orthorhombic VAgRbO3 (space group Cmcm, orthorhombic) | r2SCAN | largest atomic spin magnetic moment: 1.040 μB
rhombohedral InAuSTe (space group R3m, rhombohedral) | PBE+D3(BJ) | enthalpy of formation: -0.18 eV/atom
Ni2AsSb (space group P-6m2) | PBEsol | unit-cell parameter a: 3.762 Å | c lattice constant: 5.023 Å | density: 8.473 g/cm^3 | mean NN distance: 2.455 Å | smallest first-neighbour distance of arsenic: 2.481 Å | first-shell As bond distance (max.): 2.481 Å
monoclinic Ga2InSc3N6 (space group C2/m, monoclinic), C2/m order with 40% unlike pairs | r2SCAN | volume per atom: 11.0 A^3/atom
CdZnSeTe (space group P3m1), -4.5% uniaxial strain along [1-100], other dimensions held | HSE06+D3(BJ) | calculated lowest direct bandgap: 1.513 eV
monoclinic IrTiSe4 (space group P2/m, monoclinic) | rVV10 | enthalpy of formation: -0.62 eV/atom
monoclinic ordered Hf0.125Ti0.875Si0.875Ge0.125 (space group Pm, monoclinic), +4.5% biaxial strain in the (001) plane | r2SCAN | unit-cell parameter a: 6.885 Å | lattice parameter b: 3.827 Å | c lattice constant: 9.844 Å | density: 5.011 g/cm^3 | mean NN distance: 2.531 Å | smallest first-neighbour distance of germanium: 2.528 Å
RbAuSe (space group Cmcm), +2.4% biaxial strain in the (100) plane | HSE06@PBE | calculated band gap: 2.58 eV
L12 Pt3In (space group Pm-3m) | PBE | density of states within about 0.2 eV of the Fermi energy: 0.778 states/eV per atom | mean Fermi velocity ⟨v_F⟩: 3.844 10⁵ m/s | Voigt–Reuss–Hill shear modulus: 64.49 GPa | aggregate Young's modulus Y (VRH): 174.4 GPa | elastic modulus C11: 257.2 GPa | elastic modulus C12: 166.9 GPa
trigonal ordered Ta0.375Nb0.625N (space group P3m1, trigonal) | PET-OMat-S (machine-learned potential) (remark: without LO-TO splitting) | highest-frequency Γ mode without LO–TO splitting: 649 cm-1
monoclinic Mn17La2C2 (space group C2/m, monoclinic) | PBE | net spin moment: 0.25 Bohr magnetons per atom
monoclinic Ni2CoCrB4 (space group Pm, monoclinic), +0.75% biaxial strain in the (001) plane | PBEsol | density of states within about 0.2 eV of the Fermi energy: 0.437 states/eV per atom | energy relative to the unstrained structure: 0.933 meV/atom | average in-plane stress (tensile positive): 2.998 GPa